Relaxed structures from a DFT study of these cases:
- a (111) superlattice of perovskite SrZrO3 and BaZrO3; 3 and 1 cation planes in turn, stress-free
- perovskite BaZrO3; stress-free

They can include metastable forms, forms that only their symmetry keeps from distorting, and reference structures, such as a clean host or a free molecule. Many lattices were held, and may come from another functional. Learned potentials proposed many of the starting structures, and made any amorphous part.

A crystal, started in the perovskite structure (BaSr3Zr4O12), loosely relaxed in PBEsol with the lattice free:
{"group": "Pc", "cell": {"a": 10.059, "b": 5.837, "c": 10.059, "beta": 109.44}, "sites": [["Ba", "2a", 0.2427, 0.261, 0.2475], ["O", "2a", 0.0189, 0.0211, 0.2403], ["O", "2a", 0.2095, 0.4721, 0.5014], ["O", "2a", 0.2381, 0.0171, 0.0207], ["O", "2a", 0.2795, 0.2555, 0.7834], ["O", "2a", 0.4672, 0.2345, 0.4708], ["O", "2a", 0.4987, 0.466, 0.2124], ["O", "2a", 0.5271, 0.029, 0.746], ["O", "2a", 0.705, 0.4614, 0.9997], ["O", "2a", 0.7396, 0.0334, 0.5339], ["O", "2a", 0.7832, 0.2713, 0.2876], ["O", "2a", 0.9574, 0.2319, 0.9624], ["O", "2a", 0.9944, 0.4679, 0.7107], ["Sr", "2a", 0.4965, 0.217, 0.0014], ["Sr", "2a", 0.7399, 0.2772, 0.7436], ["Sr", "2a", 0.9984, 0.2217, 0.5021], ["Zr", "2a", 0.1161, 0.2521, 0.8714], ["Zr", "2a", 0.3706, 0.2542, 0.6243], ["Zr", "2a", 0.6218, 0.2518, 0.3744], ["Zr", "2a", 0.8664, 0.2495, 0.1221]]}

A crystal, started in the perovskite structure (2 Ba, 24 O, 6 Sr and 8 Zr atoms), loosely relaxed in PBEsol with the lattice free:
40
Lattice="4.094 -4.1281 0.0056 4.0897 4.1127 8.2424 -4.0939 -4.139 8.2579" pbc="T T T"
O 0.039 -1.74 1.74
Zr 2.087 -2.07 2.082
O 4.118 -2.418 2.42
Sr 0.022 -4.105 4.084
O -1.654 -2.116 4.148
O 1.676 -2.055 4.137
Sr 0.023 -0.061 4.173
O 0.039 -5.873 5.872
O 4.102 -1.758 5.854
O 2.459 -4.152 6.171
Zr -2.007 -2.075 6.208
Zr 2.054 -2.097 6.186
O 1.707 -0.035 6.227
Zr 2.05 2.033 6.177
O 4.115 1.818 6.426
O 0.024 -2.423 6.546
Sr 0.022 -8.238 8.216
Sr 4.118 -4.104 8.216
O -1.654 -6.25 8.28
O 1.676 -6.188 8.268
Sr 0.023 -4.194 8.305
O 2.381 -2.168 8.254
O 5.877 -2.168 8.263
Ba 4.115 -0.038 8.267
O 0.008 -1.763 9.98
O -1.634 -4.157 10.297
Zr -2.04 -2.102 10.312
Zr 2.05 -2.1 10.309
Zr 2.087 2.047 10.323
O 1.707 -4.168 10.358
O 2.346 -0.033 10.395
O 5.857 -0.025 10.395
O 4.115 -2.316 10.558
Sr 0.024 -4.11 12.342
O -1.713 -2.174 12.381
O 1.783 -2.173 12.389
Ba 0.021 -0.044 12.393
O 2.346 -4.166 14.527
Zr 2.087 -2.087 14.454
O 1.763 -0.03 14.522

A crystal, started in the perovskite structure (BaSr3Zr4O12), relaxed in PBEsol with the lattice free:
{"group": "P2_1", "cell": {"a": 10.068, "b": 5.811, "c": 10.073, "beta": 109.17}, "sites": [["Ba", "2a", 0.2457, 0.9966, 0.9928], ["O", "2a", 0.0007, 0.716, 0.9647], ["O", "2a", 0.0072, 0.0775, 0.7551], ["O", "2a", 0.0378, 0.2821, 0.4942], ["O", "2a", 0.2146, 0.7153, 0.7488], ["O", "2a", 0.2394, 0.9221, 0.4899], ["O", "2a", 0.2447, 0.2746, 0.2825], ["O", "2a", 0.2549, 0.7712, 0.2235], ["O", "2a", 0.2563, 0.4502, 0.0067], ["O", "2a", 0.2864, 0.2176, 0.7413], ["O", "2a", 0.4801, 0.7614, 0.005], ["O", "2a", 0.4939, 0.2165, 0.5366], ["O", "2a", 0.4943, 0.5725, 0.7423], ["Sr", "2a", 0.0144, 0.0089, 0.2641], ["Sr", "2a", 0.2633, 0.4924, 0.5111], ["Sr", "2a", 0.484, 0.5055, 0.2341], ["Zr", "2a", 0.1228, 0.501, 0.126], ["Zr", "2a", 0.1245, 0.0005, 0.6231], ["Zr", "2a", 0.3729, 0.4983, 0.8709], ["Zr", "2a", 0.3752, 0.9978, 0.3777]]}

A crystal, started in the perovskite structure (BaSr3Zr4O12), relaxed in r2SCAN+rVV10 with the lattice free:
{"group": "P2_1", "cell": {"a": 10.096, "b": 5.833, "c": 10.1, "beta": 109.24}, "sites": [["Ba", "2a", 0.2466, 0.9972, 0.9937], ["O", "2a", 0.0005, 0.7176, 0.9662], ["O", "2a", 0.0059, 0.0749, 0.7538], ["O", "2a", 0.0368, 0.2818, 0.4948], ["O", "2a", 0.2158, 0.7161, 0.7483], ["O", "2a", 0.2404, 0.9246, 0.4908], ["O", "2a", 0.2452, 0.2734, 0.2811], ["O", "2a", 0.2548, 0.7698, 0.225], ["O", "2a", 0.2553, 0.4531, 0.0055], ["O", "2a", 0.2852, 0.2186, 0.7415], ["O", "2a", 0.4814, 0.7607, 0.0045], ["O", "2a", 0.4941, 0.2174, 0.5353], ["O", "2a", 0.4946, 0.5699, 0.7425], ["Sr", "2a", 0.013, 0.0079, 0.2628], ["Sr", "2a", 0.262, 0.4935, 0.5096], ["Sr", "2a", 0.4855, 0.5044, 0.2355], ["Zr", "2a", 0.123, 0.501, 0.126], ["Zr", "2a", 0.1244, 0.0005, 0.6229], ["Zr", "2a", 0.3728, 0.4982, 0.8708], ["Zr", "2a", 0.3752, 0.9976, 0.3777]]}

A crystal, started in the perovskite structure (BaSr3Zr4O12), relaxed in LDA with the lattice free:
{"group": "P2_1", "cell": {"a": 9.983, "b": 5.762, "c": 9.991, "beta": 109.14}, "sites": [["Ba", "2a", 0.2457, 0.9965, 0.9922], ["O", "2a", 0.0003, 0.7139, 0.9628], ["O", "2a", 0.0084, 0.0808, 0.756], ["O", "2a", 0.0396, 0.2839, 0.4941], ["O", "2a", 0.213, 0.7136, 0.7483], ["O", "2a", 0.2383, 0.9192, 0.4888], ["O", "2a", 0.2449, 0.2763, 0.2839], ["O", "2a", 0.2547, 0.7727, 0.2222], ["O", "2a", 0.2566, 0.4494, 0.007], ["O", "2a", 0.2883, 0.2159, 0.7406], ["O", "2a", 0.4799, 0.7612, 0.0051], ["O", "2a", 0.494, 0.5753, 0.7417], ["O", "2a", 0.4941, 0.2147, 0.5384], ["Sr", "2a", 0.0156, 0.0096, 0.2653], ["Sr", "2a", 0.2648, 0.4918, 0.5122], ["Sr", "2a", 0.4824, 0.5058, 0.2327], ["Zr", "2a", 0.1224, 0.5012, 0.126], ["Zr", "2a", 0.1244, 0.0006, 0.623], ["Zr", "2a", 0.3726, 0.498, 0.8704], ["Zr", "2a", 0.3751, 0.9978, 0.3779]]}
